Computed values

HISS predicts that a Ga dangling bond (backed by three N) with added Cl near the interface of SiO2 on the polar faces of Al0.25Ga0.75N (0.6 Å into the Al0.25Ga0.75N from interface 1, the metal face, (0001), of Al0.25Ga0.75N against SiO2) (remark: one site in one model; the site was built around H, so may be tight; a lower structure may be missing; the passivant doesn't stay bonded at the defect; the defect moves or rebonds away from this site; not checked against measurements) has a passivation reaction energy (negative if exothermic) exchanging atoms with Cl2 molecules (Fermi level at mid-gap of Al0.25Ga0.75N) of -1.36 eV and a passivation reaction energy (negative if exothermic) from HCl, releasing 1/2 H2 (Fermi level at mid-gap of Al0.25Ga0.75N) of -0.34 eV.

DFT (r2SCAN) predicts that Cu on Ga's site next to interstitial H in zinc-blende GaAs in F-43m (charge -1, C3v symmetry) has a bond length H-As (at the defect, 64-site cell, one k-point) of 1.539 Å and a net spin moment of 0 μB.

rev-vdW-DF2//r2SCAN+rVV10 predicts that the etch step CH3F(g) → CH3 (on 1 Au) + F (on 2 Au) (CH3F breaking its C-F bond) on clean Au(111) (1.16 nm² slab cell) (remark: not checked against measurements; a structure isn't fully relaxed) has an activation barrier (from the adsorbed state) of 2.09 eV, a transition-state energy (relative to the separated reactants) of 1.93 eV, a reverse barrier of 1.18 eV and an overall barrier (largest rise from any state to a later one) of 2.09 eV.

PBEsol on r2SCAN+rVV10 geometries predicts that a vacuum-separated HfO₂ (001) slab containing 6 cation planes and constructed from the antipolar orthorhombic structure (space group Pbca) (orientation indexed to a 10.0 × 5.2 × 5.0 Å cell, clean slab, 1 substitutional La at Hf sites with 1 interstitial H in each 52 Å² lateral cell, dopants in cation layer 1 from the surface) (remark: not checked against measurements) has a solution energy (taking up hexagonal La2O3 and H2O and giving off monoclinic HfO2) of -2.117 eV per La and a change on doping in the vacuum-level step (face near the dopants minus far face) of -1.31 eV.

DD-r2SCAN + one-dimensional multiphonon theory with HSE06 coupling predicts that Fe substituting for Si (Fe_Si) in 4H-SiC in P6₃mc, No. 186 (at a hexagonal (h) Si lattice site, total spin moment 4 μB in the 0 charge state and 5 μB in the -1 charge state) (remark: from an extrapolated curve; other routes probably dominate; such values missed their lab check badly, and real capture can be far faster) has a direct multiphonon capture cross-section at 300 K (hole capture at charge -1) of 3.2e-16 cm².

RPBE predicts that Pd2Al3 in P-3m1 (D513 structure, in shear on (10-11) along [-12-10], other stresses relaxed) (remark: the indices depend on the axes' setting, which may be turned 180° about c from the usual one) has a true shear stress (at 1.4% shear strain) of 0.93 GPa, a true shear stress (at 3.5% shear strain) of 2.29 GPa, a true shear stress (at 7% shear strain) of 4.38 GPa, a true shear stress (at 10.5% shear strain) of 6.35 GPa, a true shear stress (at 14% shear strain) of 8.09 GPa and a true shear stress (at 17.5% shear strain) of 9.54 GPa.

rev-vdW-DF2 gives an ordered monolayer of the sulfonic acid C18H38O3S (R-SO3H → RSO3* + H*, R = octadecyl, H* on a surface anion) on bare tetragonal SrTiO3(001), SrO-ended (2.2 molecules per nm², 2 per cell) a number of gauche bonds in the tails of 0 per cell, a mean number of bonds to the surface of 4 per molecule and a mean bond length from the molecule's O to the surface's Sr of 2.74 Å.

rev-vdW-DF2 predicts that an ordered monolayer of the thiol C12H26S (R-SH → RS* + ½ H2, R = dodecyl) on bare Al(111) (4.15 molecules per nm², 2 per cell) (remark: this kind of calculation missed its lab check; such changes were mostly too negative; a thicker slab binds a little more weakly) has a change in work function on coating of -0.83 eV.

RPBE//r2SCAN+rVV10 predicts that the reaction Cd* + 2 F* + CO(g) → Cd vacancy + CdF2(CO)(g) at a top Cd atom (originally bonded to 7 F) on CdF₂(111) facet (1.50 nm² slab cell) (remark: not checked against measurements) has an overall reaction energy per atom removed of 2.34 eV.

hybrid DFT (HSE06) gives an O atom (bonded to 2 Si at 1.59 to 1.62 Å with an angle of 143°; 3.4 Å from the defect's centre; 1.0 Å into the amorphous SiO2 from the interface) at interstitial H (charge +1; 2.3 Å into the amorphous SiO2 from the interface) in a stack of amorphous SiO₂ capped with amorphous Al₂O₃ (remark: one small model of the interface; includes a wider rearrangement of the stack) an intrinsic-atomic-orbital (IAO) charge of O (ground state) of -0.91 e.

HSE06//r2SCAN+rVV10 gives the reaction S(g) → S(surface) on clean p(2×2)-reconstructed Si(100) surface with asymmetric (buckled) dimers after uptake of 0.8 S atoms/nm² (1.18 nm² slab cell) (remark: r2SCAN+rVV10 missed its lab check on metals) a mean reaction energy (from zero up to this coverage) of -4.77 eV.

DFT-LDA predicts that Er-substituted polar orthorhombic ZrO₂ with Er on 6.25% of cation sites and 1.56% of the O sites vacant to compensate it (coherent with the (001) plane of the polar phase at +2% biaxial strain, in its own most stable orientation, one SQS supercell (Zr₃₀Er₂O₆₃)) (remark: not checked against measurements) has an energy relative to the polar Pca21 film of -12.7 meV per formula unit.

DFT (r2SCAN) predicts that the 12 O atoms (those within 4 Å of the defect) at interstitial H (charge -1; as H on metal; nearest metals In at 1.8 Å, In at 1.9 Å, In at 2.8 Å, Ga at 3.1 Å and In at 3.5 Å) in non-crystalline In–Ga–Zn oxide with [In]:[Ga]:[Zn] = 5:1:6 (remark: not checked against measurements; a learned potential made the glass; usually not the lowest form at this charge; includes a lasting rearrangement of the glass; without the cell's charged background, about 0.2 eV higher per unit of positive charge) has a mean initial-state O 1s binding-energy shift (relative to the same atoms without the defect) of -0.27 eV.

DFT (r2SCAN) gives an O atom (bonded to 1 In, 1 Ga and 2 Zn at 1.84 to 2.21 Å) in non-crystalline In–Ga–Zn oxide with [In]:[Ga]:[Zn] = 3:2:1 (defect-free quenched configuration #3) (remark: such values missed their lab check; a learned potential made the glass) a quadrupole coupling C_Q of ¹⁷O of 1.88 MHz and a field-gradient asymmetry η of 0.79.

DFT (r2SCAN) predicts that a Zn atom (bonded to 4 O; 2.36 Å from the defect) (the lower in coupling of 2 such) at an O vacancy holding two H (charge +2; as one H on metal and a hydroxyl; the missing O was bonded to 3 In; nearest metals In at 2.0 Å, In at 2.1 Å, In at 2.3 Å, Zn at 3.4 Å and In at 3.6 Å) in amorphous In-Zn-O with In:Zn = 5:1 (remark: such values missed their lab check; a learned potential made the glass) has a quadrupole coupling C_Q of ⁶⁷Zn of -15.8 MHz and a field-gradient asymmetry η of 0.56.

transition-state theory on r2SCAN+rVV10 predicts that the reaction Sn-O + NH3 → Sn-NH2 + H-O of one molecule with one Sn-O bond in amorphous ZnSnO3 (at one 2.03 Å bond picked as typical, with the attacked Sn bonded to 6 O, and the leaving O to 1 Zn and 2 Sn at angles of 106° and 128° to the bond) (remark: not checked against measurements; a learned potential made the glass; other bonds change too; includes the molecule's move from another atom, where it may react more easily; rough, as the saddle's unstable mode wasn't resolved; a higher saddle may lie on the way; no tunnelling or back reaction) has a log10 of the prefactor in s⁻¹ (including the zero-point term, 25 °C) of 14.3, a log10 of the prefactor in s⁻¹ (including the zero-point term, 400 °C) of 13.7 and a log10 of the prefactor in s⁻¹ (including the zero-point term, 900 °C) of 13.5.